formula	space group	case	method	remark	result
PdRhSe3	R-3	-	N12	doubtful: it includes the strain energy of another functional's geometry	formation enthalpy -0.27 eV per atom
alpha-Co2Si	-	-	PBEsol+DMFT	-	maximum long-time d-shell magnetic moment in the paramagnetic phase 0.284 Bohr magnetons; maximum instantaneous local moment of a d shell 1.406 Bohr magnetons; quasiparticle mass enhancement 1.554
LaFeAl11	P-1	neutral La-on-Al antisite defect (next to 8 Al and 1 Fe), cell size N_atoms = 26	r²SCAN	-	average outward breathing displacement of the defect's nearest neighbours 0.208 Å; maximum host-atom displacement Δr_max 0.814 Å
In5GaSe4S2	P3m1	substitutional Cl on the S site (site 2 of 2), 1 of 6 replaced	r2SCAN+D3(BJ)	doubtful	total magnetization of the cell 0.375 Bohr magnetons; largest on-site spin moment 0.028 Bohr magnetons
Hf2TiTaN	P4/mmm	neutral Hf-site vacancy, cell size N_atoms = 40	r2SCAN+SOC	-	near-Fermi-level density of states (DOS, window half-width ≈ 0.4 eV) 0.746 states/eV per atom
Mg2PbSe2Te	Cmc21	-	r²SCAN	-	compression modulus 38 GPa
Al2SSe2	I4_1md	substitutional P on the S site, 1 of 6 replaced	HSE12	-	calculated largest eigenvalue gap in the neighborhood of the Fermi level 2.017 eV; calculated ε(lowest unoccupied) − ε(highest occupied) 2.017 eV; total magnetization of the cell 1 Bohr magnetons; largest on-site spin moment 0.465 Bohr magnetons
Ni4Au	C2/m	-	PET-OMat-S (machine-learned potential)	-	Hill shear modulus 61.55 GPa; VRH-averaged elastic modulus E 166.1 GPa; Poisson's ratio from the Hill-averaged bulk and shear moduli 0.349; polycrystalline longitudinal sound velocity 4.762 km s⁻¹; polycrystalline shear wave velocity 2.293 km s⁻¹; elastic-constant Debye temperature TD 332.9 K
Fe4Pt5Ni	P4/mmm	-	GGA-PBEsol	-	single-crystal elastic constant C13 176.6 GPa; single-crystal elastic constant C33 336.2 GPa; single-crystal elastic constant C44 129.2 GPa; largest on-site spin moment 2.901 Bohr magnetons; Poisson's ratio from the Hill-averaged bulk and shear moduli 0.301; polycrystalline longitudinal sound velocity 4.906 km s⁻¹
WMoSi2	P4mm	neutral Mo-on-W antisite, 32-atom cell, from the pure elements	HSE06	doubtful: it includes the strain energy of another functional's geometry	formation energy -0.32 eV
Li2ZnGeO4	Pmn2_1	neutral Li-site vacancy, 32 atoms per supercell, pure elements as reference	PET-OMat-S (machine-learned potential)	-	formation energy 4.97 eV
Pt5TlAs	P4/mmm	neutral As-site vacancy, 28 atoms per supercell, pure elements as reference	optB88-vdW	doubtful: it includes the strain energy of another functional's geometry	formation energy 1.93 eV